Within r2SCAN, F bound to the Zr vacancy in ZrC (space group Fm-3m) (F next to 5 Zr and 2 C, host C displaced off the lattice sites) is found to have a minimum F-Zr distance of 2.34 Å, a minimum F-C distance of 2.86 Å, a F–vacancy distance (vacancy on the nearest ideal C site) of 0.14 Å and a shortest F–V_Zr distance of 2.5 Å.